Calculated properties

r2SCAN+rVV10 predicts that Hf(NMe2)4 adsorbed on amorphous HfO2 with 6.7 F per nm² (coverage 0.84 per nm², intact) (remark: not checked against measurements; one small patch, and a learned potential made the glass; the surface is metastable, as it has a lower form) has an adsorbate binding energy E_b (more negative = stronger binding) of -2.92 eV. rev-vdW-DF2//r2SCAN+rVV10 predicts that (3-aminopropyl)triethoxysilane adsorbed on amorphous SiO2 with 2.1 OSiMe3 and 2.1 OH per nm² (adsorbed as the whole molecule, 0.69 per square nanometre) (remark: not checked against measurements; distant slab atoms move, so it may depend on the cell's size; one small patch, and a learned potential made the glass; the surface is metastable, as it has a lower form) has an adsorbate binding energy E_b (more negative = stronger binding) of -1.16 eV. RPA+rSE@PBEsol//r2SCAN+rVV10 gives HNMe2 adsorbed on bare Si(100), with buckled dimers (p(2×2)) (adsorbed as the whole molecule, 0.85 per square nanometre) (remark: the same calculation in CCSD(T)-corrected RPA+rSE missed its lab check) an adsorbate binding energy E_b (more negative = stronger binding) of -1.95 eV. HSE06-D3//r2SCAN+rVV10 predicts that Si(OEt)4 adsorbed on amorphous Al2O3 with 7.2 F per nm² (adsorbed as the whole molecule, 0.45 per square nanometre) (remark: not checked against measurements; one small patch, and a learned potential made the glass; the surface is metastable, as it has a lower form) has an adsorbate binding energy E_b (more negative = stronger binding) of -2.17 eV. rev-vdW-DF2 predicts that Br-precovered Mo(110) (6.2 Br per nm²) with adsorbed N2H4 (periodic surface cell of 1.12 square nanometres) (remark: this method missed its lab check on clean surfaces) has an adsorption energy ΔE_ads (exothermic negative) of -1.50 eV and a change in adsorption energy relative to the clean surface (positive = weaker binding) of 0.23 eV.